Simulation summary

Calculations on P$_\text{O}$ (site 2 of 2) in rhombohedral Y$_3$ScO$_6$ [R$\bar{3}$, no. 148] (1 in 24) with LDA (remark: doubtful: it includes the strain energy of another functional's geometry) yield a substitution energy of 7.31 eV. With MACE-MPA-0 (machine-learned potential), we obtain for P$_\text{Te}$ (site 2 of 5) in monoclinic Pb$_5$Cd$_2$Se$_2$Te$_5$ [Cm, no. 8] (1 in 15) a substitution energy of 1.21 eV. With mBEEF, we obtain for Br$_\text{P}$ (site 2 of 5) in monoclinic BeP$_2$ [C2/c, no. 15] (1 in 32) (remark: doubtful: it includes the strain energy of another functional's geometry) a substitution energy of 2.37 eV. With HSE06, we obtain for Cd$_\text{Bi}$ (site 1 of 3) in pavonite (AgBi$_3$S$_5$) (1 in 18) (remark: doubtful: it includes the strain energy of another functional's geometry) a substitution energy of 0.21 eV. Calculations on Rh$_\text{Sb}$ (3-fold site) in monoclinic Sb$_2$AsS$_2$ [C2/m, no. 12] (1 in 12) with vdW-DF2 yield a substitution energy of 0.59 eV. With LDA, we obtain for Si$_\text{Ga}$ in tetragonal Ti$_6$Ga$_2$N [P4/mmm, no. 123] (1 in 8) (remark: doubtful: it includes the strain energy of another functional's geometry) a substitution energy of -0.31 eV. With HSE06, we obtain for Pb$_\text{As}$ (4-fold site) in orthorhombic Ca$_2$Cu$_4$GeAs$_3$ [C222, no. 21] (1 in 9) a substitution energy of 0.91 eV. With LDA, we obtain for Si$_\text{Ga}$ (site 1 of 4) in tetragonal Mg$_2$Ga$_9$Al [P4/mmm, no. 123] (1 in 18) (remark: doubtful: it includes the strain energy of another functional's geometry) a substitution energy of 0.56 eV. With r²SCAN+rVV10, we obtain for Br$_\text{S}$ (site 3 of 3) in monoclinic Mg$_2$Pb$_2$S$_3$Se [Pm, no. 6] (1 in 12) a substitution energy of 0.92 eV. With PBEsol, we obtain for Se$_\text{N}$ in hexagonal Sc$_4$InGaN$_2$ [P$\bar{6}$m2, no. 187] (1 in 8) a substitution energy of 2.38 eV. With SevenNet-l3i5 (machine-learned potential), we obtain for Cl substituting for Se (next to 4 Cd) in Cd2HgSe3 [I-4m2] (1 in 15) a substitution energy of -0.52 eV. With PBEsol, we obtain for Al$_\text{B}$ (site 1 of 3) in orthorhombic NbW$_2$MoB$_4$ [Amm2, no. 38] (1 in 12) a substitution energy of 3.12 eV. Calculations on Bi$_\text{S}$ (site 2 of 3) in rhombohedral Cd$_3$Zn$_4$S$_3$Te$_4$ [R3m, no. 160] (1 in 9) with WC (remark: doubtful: it includes the strain energy of another functional's geometry) yield a substitution energy of 2.67 eV. With PBEsol, we obtain for Fe$_\text{Ni}$ in tetragonal CaNi$_4$Sn$_2$ [I4/mcm, no. 140] (1 in 16) (remark: doubtful) a substitution energy of 0.89 eV. With MS-PBEl, we obtain for As substituting for Bi in YbAgBi [P63mc] (1 in 12) (remark: doubtful: it includes the strain energy of another functional's geometry) a substitution energy of -0.28 eV. With GAM, we obtain for Zr$_\text{Mo}$ in trigonal MoN [P3m1, no. 156] (1 in 18) (remark: doubtful: it includes the strain energy of another functional's geometry) a substitution energy of -2.53 eV. Calculations on Au$_\text{Pt}$ in tetragonal SrPtGa$_3$ [I4mm, no. 107] (1 in 5) with rev-vdW-DF2 (remark: doubtful: it includes the strain energy of another functional's geometry) yield a substitution energy of 0.60 eV. Calculations on Mg$_\text{Nb}$ in cubic NbC (1 in 16) with MACE-MPA-0 (machine-learned potential) yield a substitution energy of 1.43 eV. With HSE06, we obtain for Ag$_\text{Ti}$ (site 2 of 4) in monoclinic Ti$_5$NbC$_3$ [C2/m, no. 12] (1 in 20) a substitution energy of 3.62 eV. With HSE06, we obtain for Sn$_\text{Ge}$ in orthorhombic LaPd$_2$GeSb [Cmme, no. 67] (1 in 6) a substitution energy of 0.13 eV. With r2SCAN, we obtain for Sn$_\text{Si}$ in HP3-SiS$_2$ (1 in 16) a substitution energy of 1.03 eV. Calculations on Y$_\text{Zr}$ in rhombohedral Zr$_2$MoFe$_3$ [R$\bar{3}$m, no. 166] (1 in 12) with MACE-MPA-0 (machine-learned potential) yield a substitution energy of 0.75 eV. Calculations on Ga$_\text{B}$ in cubic Pd$_5$Cu$_5$B$_2$ [F$\bar{4}$3m, no. 216] (1 in 4) with PBEsol yield a substitution energy of 0.14 eV. With r2SCAN, we obtain for Si substituting for Ga (site 1 of 2) in Cu11Ga3 [Pm] (1 in 6) a substitution energy of 0.16 eV.